First-principles data

- WIr2Rh (Amm2), point defect Ag(Ir) (site 2 of 3), 1 out of 16: DFT-r2SCAN lattice constant a 4.392 Å, lattice constant b 5.504 Å, lattice constant c 9.518 Å, mean distance from the doped site to its 12 nearest neighbours 2.761 Å, change in volume per atom 0.503 %
- Sc4Ru3In (P4/mmm), point defect Zr(Sc), 1 out of 16: DFT-r2SCAN density of states within about 0.4 eV of the Fermi level 0.493 states/eV per atom